First-principles data

We ran HSE06 on a (1 1 0) slab of Mg-La-Al compound MgLa₂Al [Fm3̄m, No. 225] (film 10.8 angstroms in thickness) and found that its computed band gap is 0.00 eV.

When Bi_Te (site 2 of 2) in LaY₂In₃Te₆ (lanthanum yttrium indium telluride) [C2/m, No. 12] (sublattice concentration 1/18) is calculated with WC (remark: doubtful: it includes the strain energy of another functional's geometry), the substitution energy is 1.43 eV.